Calculated properties

P on Si's site near the interface of SiO2 on the polar faces of 4H-SiC, 0.8 Å into the 4H-SiC from interface 1, the Si face, (0001), of 4H-SiC against SiO2
functional: TASK
remark: one site in one model; the same calculation in HSE06 missed its lab check
transition level above valence band of 4H-SiC (+1/-1): 2.58 eV

extra carbon atom in an interstitial position near the Al₂O₃/SiC(0001) boundary (4H polytype), 0.7 Å into the amorphous Al2O3 from interface 1, the Si face, (0001), of 4H-SiC against Al2O3, bonded to 1 C + 3 Si at charge +2, bonded to 4 Si at charge -2
functional: DFT-r2SCAN
remark: one site in one model; a metastable level in HSE06; includes a wider rearrangement of the stack; the defect moves or rebonds away from this site; its depth differs with its charge; the same calculation in HSE06 missed its lab check
transition level above valence band of 4H-SiC (+1/0): 0.71 eV